Simulation summary

Ag3Sn intermetallic (space group Pm-3m), Au_Ag center, sublattice concentration 1/24 | PBEsol (remark: doubtful) | D(E) averaged from about 0.4 eV below to about 0.4 eV above E_F: 0.287 states/eV per atom
CaIn6Sn (space group P4/mmm), Cd substituting for In (site 1 of 2), 1 in 24 | HSE06 (remark: doubtful) | D(E) averaged from about 0.4 eV below to about 0.4 eV above E_F: 0.374 states/eV per atom
L1₂-ordered Pt3Ag, Li_Pt center, 16.7% Li doping | HSE06 | D(E) averaged from about 0.4 eV below to about 0.4 eV above E_F: 0.408 states/eV per atom
La2Pd5Si2 (lanthanum palladium silicide) (space group P4/mmm) | PBEsol | D(E) averaged from about 0.4 eV below to about 0.4 eV above E_F: 0.475 states/eV per atom
La5Ag2Zn intermetallic (space group I4/mcm), neutral Va_Zn center, 32-atom supercell | HSE06 | D(E) averaged from about 0.4 eV below to about 0.4 eV above E_F: 0.930 states/eV per atom
GeBiTe3 (space group P21/m) | optB86b-vdW | D(E) averaged from about 0.4 eV below to about 0.4 eV above E_F: 0.532 states/eV per atom
Ga6N3P2As (space group Pm), Zn_Ga center (site 4 of 6), sublattice concentration 1/12 | r²SCAN+D3(BJ) | D(E) averaged from about 0.4 eV below to about 0.4 eV above E_F: 0.072 states/eV per atom
MoReS3Te (space group Pm), P substituting for S (site 1 of 3), 16.7% P | r²SCAN+D3(BJ) | D(E) averaged from about 0.4 eV below to about 0.4 eV above E_F: 0.423 states/eV per atom
CoSe (cobalt selenide) (space group P-3m1), neutral Co_i center, 36-atom supercell | rVV10 | D(E) averaged from about 0.4 eV below to about 0.4 eV above E_F: 1.080 states/eV per atom
Ti3C2Si (space group P63/mmc), Ge substituting for C, 1 in 16 | r2SCAN | D(E) averaged from about 0.4 eV below to about 0.4 eV above E_F: 0.315 states/eV per atom
ZrTiVN3 (space group P3m1), C substituting for N (next to 3 V and 3 Zr), 8.33% C | r2SCAN (remark: doubtful: the cells may differ in a second way, such as a distortion that only some of them made, so their differences needn't come from the stated change) | D(E) averaged from about 0.4 eV below to about 0.4 eV above E_F: 0.473 states/eV per atom
L12 PdCu3 (space group Pm-3m), Bi substituting for Pd, 1 in 8 | PBEsol | D(E) averaged from about 0.4 eV below to about 0.4 eV above E_F: 0.317 states/eV per atom